{"compound": "gaseous SiHF2Cl⁻", "system": "doublet, anion of: chlorodifluorosilane", "method": "ωB97X-D3(BJ)", "remark": "the ion is at best metastable", "θ(Cl–Si–H) [deg]": 92, "bond angle ∠(F–Si–F) [deg]": 96, "θ_min(F–Si–H) [deg]": 97, "largest ∠F–Si–H [deg]": 106}
{"compound": "transition-state structure for C diffusing into the W(110) slab", "system": "θ_C = 1.8 atoms/nm², between the lowest energy minima in the depth ranges 0–2.15 Å and 2.15–4.3 Å", "method": "rev-vdW-DF2", "maximal displacement magnitude among host atoms [Å]": 0.36, "E_strain(host) [eV]": 2.10}